Computed values

amorphous In-Ga-Zn oxide (In:Ga:Zn = 2:2:1), Zn atom (neighbours O at 1.92, 1.94, 1.97 and 1.99 Å; nearest metal Ga at 3.16 Å; 2.46 Å from the defect) at interstitial H (charge +1; as a hydroxyl; nearest metals Zn at 2.5 Å, Zn at 2.7 Å, Ga at 2.8 Å, In at 2.8 Å and In at 2.9 Å) by LAK on r²SCAN geometries (remark: such values missed their lab check; a learned potential made the glass) -> ⁶⁷Zn NMR quadrupolar coupling parameter C_Q -12.9 MHz, quadrupole asymmetry parameter η 0.80
reduced-density amorphous InGaZnO4 (ρ = 5.24 g cm⁻³), Zn atom (with a share of the trapped electrons; neighbours O at 1.99, 2.03 and 2.12 Å; nearest metal Ga at 2.46 Å; 4.63 Å from the defect) at interstitial H (charge -1; as a hydroxyl; nearest metals In at 2.6 Å, In at 2.6 Å, Ga at 2.7 Å, Ga at 2.8 Å and In at 2.8 Å) by HSE06 on r²SCAN geometries (remark: such values missed their lab check; a learned potential made the glass; metals trap two of the electrons, and in HSE06 such forms are almost never as stable as charge +1) -> ⁶⁷Zn NMR quadrupolar coupling parameter C_Q 22.1 MHz, quadrupole asymmetry parameter η 0.33
amorphous multicomponent oxide with In, Ga and Zn cations in a mole ratio of 1:3:6, Zn atom (bonded to 4 O; 3.74 Å from the defect) at an O vacancy (charge 0; the missing O was bonded to 1 In, 2 Ga and 1 Zn; nearest metals Ga at 1.7 Å, Ga at 1.7 Å, Zn at 1.8 Å, In at 2.7 Å and Ga at 3.2 Å) by r²SCAN (remark: such values missed their lab check; a learned potential made the glass) -> ⁶⁷Zn NMR quadrupolar coupling parameter C_Q 15.5 MHz, quadrupole asymmetry parameter η 0.74
amorphous multicomponent oxide with In, Ga and Zn cations in a mole ratio of 1:1:2, Zn atom (bonded to 4 O at 1.93 to 2.07 Å), non-defective cell, melt-quench realization 1 by r²SCAN (remark: such values missed their lab check; a learned potential made the glass) -> ⁶⁷Zn NMR quadrupolar coupling parameter C_Q 26.5 MHz, quadrupole asymmetry parameter η 0.86
amorphous In-Zn oxide (In:Zn = 1:3), Zn atom (bonded to 4 O at 1.92 to 2.15 Å), defect-free, quenched sample 3 by r²SCAN with semicore states (remark: such values missed their lab check; a learned potential made the glass) -> ⁶⁷Zn NMR quadrupolar coupling parameter C_Q -26.0 MHz
amorphous multicomponent oxide with In, Ga and Zn cations in a mole ratio of 1:3:2, Zn atom (bonded to 6 O at 2.02 to 2.33 Å), non-defective cell, melt-quench realization 2 by r²SCAN with semicore states (remark: such values missed their lab check; a learned potential made the glass) -> ⁶⁷Zn NMR quadrupolar coupling parameter C_Q 11.5 MHz
amorphous multicomponent oxide with In, Ga and Zn cations in a mole ratio of 5:1:3, Zn atom (with a share of the trapped electrons; neighbours O at 2.00, 2.05 and 2.46 Å; nearest metal Zn at 2.51 Å; 1.84 Å from the defect) at an O vacancy (charge 0; the missing O was bonded to 2 In and 2 Zn; nearest metals Zn at 1.7 Å, Zn at 1.8 Å, In at 2.4 Å, In at 2.7 Å and Zn at 2.7 Å) by LAK on r²SCAN geometries (remark: such values missed their lab check; a learned potential made the glass) -> ⁶⁷Zn NMR quadrupolar coupling parameter C_Q 31.4 MHz, quadrupole asymmetry parameter η 0.64
amorphous multicomponent oxide with In, Ga and Zn cations in a mole ratio of 1:2:1, Zn atom (bonded to 4 O; 3.40 Å from the defect) at an O vacancy (charge +2; the missing O was bonded to 3 Ga; nearest metals Ga at 2.5 Å, Ga at 2.7 Å, Ga at 3.3 Å, Zn at 3.3 Å and Zn at 3.4 Å) by HSE06 on r²SCAN geometries (remark: such values missed their lab check; a learned potential made the glass; includes a lasting rearrangement of the glass) -> ⁶⁷Zn NMR quadrupolar coupling parameter C_Q -32.4 MHz
amorphous multicomponent oxide with In, Ga and Zn cations in a mole ratio of 4:2:3, Zn atom (bonded to 5 O; 3.22 Å from the defect) at interstitial H (charge +1; as a hydroxyl; nearest metals Ga at 2.3 Å, Zn at 2.4 Å, Ga at 2.8 Å, In at 3.1 Å and Zn at 3.2 Å) by LAK on r²SCAN geometries (remark: such values missed their lab check; a learned potential made the glass) -> ⁶⁷Zn NMR quadrupolar coupling parameter C_Q -17.3 MHz
a-In-Zn-O (cation ratio In:Zn = 1:5), Zn atom (bonded to 4 O; 2.26 Å from the defect) at an O vacancy holding one H (charge +1; as H on metal; the missing O was bonded to 1 In and 4 Zn; nearest metals Zn at 1.8 Å, Zn at 2.2 Å, In at 2.2 Å, Zn at 2.6 Å and Zn at 2.7 Å) by HSE06 on r²SCAN geometries (remark: such values missed their lab check; a learned potential made the glass; the sign means little, as η is near 1) -> ⁶⁷Zn NMR quadrupolar coupling parameter C_Q 9.3 MHz
amorphous multicomponent oxide with In, Ga and Zn cations in a mole ratio of 2:1:3, Zn atom (bonded to 4 O; 3.38 Å from the defect) at an O vacancy holding one H (charge +1; as H on metal; the missing O was bonded to 2 In, 1 Ga and 1 Zn; nearest metals In at 2.1 Å, In at 2.3 Å, Ga at 2.3 Å, Zn at 3.0 Å and Zn at 3.4 Å) by r²SCAN (remark: such values missed their lab check; a learned potential made the glass) -> ⁶⁷Zn NMR quadrupolar coupling parameter C_Q 21.4 MHz, quadrupole asymmetry parameter η 0.57
amorphous In-Zn oxide (In:Zn = 1:1), Zn atom (bonded to 4 O; 3.97 Å from the defect) at an O vacancy holding two H (charge +2; as one H on metal and a hydroxyl; the missing O was bonded to 3 In and 1 Zn; nearest metals Zn at 1.9 Å, In at 2.2 Å, In at 2.2 Å, In at 2.7 Å and Zn at 3.3 Å) by HSE06 on r²SCAN geometries (remark: such values missed their lab check; a learned potential made the glass; the structure isn't a minimum in HSE06) -> ⁶⁷Zn NMR quadrupolar coupling parameter C_Q -13.2 MHz